Simulation summary

orthorhombic CaNb2O4 (Pbcm) was studied in r2SCAN, where its electron effective mass equals 1.23 electron masses. MgAlCrO4 spinel (Imma) was studied in r2SCAN+U, where its electron effective mass equals 1.63 electron masses. orthorhombic InGa2BO6 (Pnma) was studied in r2SCAN, where its electron effective mass equals 0.32 electron masses. monoclinic MgIn2Si2O8 (P21/c) was studied in r2SCAN, where its electron effective mass equals 0.39 electron masses. orthorhombic SnO (Iba2) was studied in r2SCAN+rVV10, where its electron effective mass equals 0.50 electron masses. Within r2SCAN, LiMnSb (F-43m) is found to have an electron effective mass of 0.85 electron masses. CaBe2N2 (I4/mcm) was studied in r2SCAN, where its electron effective mass equals 0.54 electron masses. Within r2SCAN+rVV10, hexagonal SrAl2P2 (P63/mmc) is found to have an electron effective mass of 0.38 electron masses.